Formula, Space group, Case, Method, Result
LiCaNi₂Ga₂, "Cmcm, #63", -, DFT-PBE, net magnetization 0.00 μB per atom
TaMoCSi, "R3m, #160", +0.8% biaxial strain in the (0001) plane, DFT (LDA), theoretical energy gap 0.00 eV